Ti3P in P42/n, (130) surface by DFT-r2SCAN → γ_surf 2.15 J/m2